{"compound": "the gas-phase dissociative ionization e⁻ + TiF4(py) → TiF3(py)⁺ + F + 2 e⁻", "system": "py: pyridine", "method": "ωB97M-V//ωB97X-D3(BJ)", "remark": "not checked against measurements", "thermochemical reaction threshold ΔE(0 K) [eV]": 11.94}
{"compound": "gas-phase dissociative ionization e⁻ + Ta(NtBu)F2 → Ta(NtBu)F⁺ + F + 2 e⁻", "method": "PBE0-D3(BJ)//ωB97X-D3(BJ)", "remark": "not checked against measurements", "thermochemical reaction threshold ΔE(0 K) [eV]": 13.54}
{"compound": "PH + F⁻ channel of DEA to gaseous PHF", "method": "PBE0-D3(BJ)//ωB97X-D3(BJ)", "remark": "not checked against measurements", "thermochemical reaction threshold ΔE(0 K) [eV]": 1.39}
{"compound": "gas-phase dissociative electron attachment e⁻ + OMCTS → C7H21O4Si4 (SMILES C[Si]1O[Si](C)(C)O[Si](C)(C)O[Si](C)(C)O1) + CH3⁻", "system": "parent molecule: octamethylcyclotetrasiloxane", "method": "r²SCAN-D4//ωB97X-D3(BJ)", "remark": "not checked against measurements", "thermochemical reaction threshold ΔE(0 K) [eV]": 3.91}
{"compound": "the gas-phase dissociative electron attachment e⁻ + SiHF2Cl → SiHF2 + Cl⁻", "method": "B2GP-PLYP-D3(BJ)//ωB97X-D3(BJ)", "remark": "not checked against measurements", "thermochemical reaction threshold ΔE(0 K) [eV]": 1.42}
{"compound": "electron-attachment-induced fragmentation of gaseous Mg(OAc) into OAc⁻ and a neutral magnesium atom", "method": "B2GP-PLYP-D3(BJ)//ωB97X-D3(BJ)", "remark": "not checked against measurements", "thermochemical reaction threshold ΔE(0 K) [eV]": 0.47}
{"compound": "gas-phase ion-pair process e⁻ + Sn(SiH3)4 → Sn(SiH3)3⁺ + SiH3⁻ + e⁻", "method": "CCSD(T)//ωB97X-D3(BJ)", "remark": "not checked against measurements", "thermochemical reaction threshold ΔE(0 K) [eV]": 8.19}
{"compound": "gas-phase ion-pair formation e⁻ + AlMe2(SH) → AlMe(SH)⁺ + CH3⁻ + e⁻", "method": "r²SCAN-D4//ωB97X-D3(BJ)", "remark": "not checked against measurements", "thermochemical reaction threshold ΔE(0 K) [eV]": 10.17}